1. amorphous In-Ga-Zn oxide (In:Ga:Zn = 1:1:2), O atom (neighbours Zn at 1.88 Å (which has 4 O), Zn at 1.98 Å (4 O), Zn at 2.01 Å (4 O), In at 2.27 Å (5 O)), defect-free, quenched sample 7, 1 eV broadening, energy scale calibrated to ZnO's measured peak: r2SCAN with half a core hole (remark: such values missed their lab check; a learned potential made the glass) O K-edge XAS peak position (5th of 5 peaks) 546.5 eV
2. amorphous oxide of In and Ga in the atomic ratio 1:5, O atom (neighbours Ga at 1.85 Å (which has 4 O), Ga at 1.90 Å (5 O), In at 2.10 Å (6 O); 2.37 Å from the defect) at an O vacancy (charge +2; the missing O was bonded to 1 In and 2 Ga; nearest metals In at 2.3 Å, Ga at 2.5 Å, Ga at 2.9 Å, Ga at 3.1 Å and Ga at 3.3 Å), broadened by 1 eV, energy scale aligned to the experimental peak of ZnO: r2SCAN with half a core hole (remark: such values missed their lab check; a learned potential made the glass; includes a lasting rearrangement of the glass) O K-edge XAS peak position (5th of 5 peaks) 542.9 eV
3. amorphous multicomponent oxide with In, Ga and Zn cations in a mole ratio of 3:1:1, O atom (neighbours Ga at 1.87 Å (which has 5 O), In at 2.03 Å (5 O), In at 2.03 Å (6 O)), melt-quench model no. 7, without defects, 1 eV smearing, energy calibration from the experimental ZnO peak position: r2SCAN with a full core hole (remark: such values missed their lab check; a learned potential made the glass) O K-edge XAS peak position (5th of 5 peaks) 546.7 eV
4. amorphous multicomponent oxide with In, Ga and Zn cations in a mole ratio of 10:1:1, O atom (neighbours In at 2.01 Å (which has 6 O), In at 2.10 Å (6 O), In at 2.11 Å (6 O)), melt-quench model no. 7, without defects, 1 eV smearing, energy calibration from the experimental ZnO peak position: r2SCAN with half a core hole (remark: such values missed their lab check; a learned potential made the glass) O K-edge XAS peak position (5th of 5 peaks) 545.8 eV
5. amorphous oxide of Ga and Zn in the atomic ratio 1:1, O atom (neighbours Ga at 1.83 Å (which has 4 O), Zn at 1.89 Å (4 O), Ga at 1.90 Å (5 O)), melt-quench model no. 4, without defects, 1 eV smearing, energy calibration from the experimental ZnO peak position: r2SCAN with a full core hole (remark: such values missed their lab check; a learned potential made the glass) O K-edge XAS peak position (5th of 5 peaks) 545.4 eV